First-principles data

1. FeSeS (Pmn21): r2SCAN (remark: doubtful) mean electron effective mass 1.70 electron masses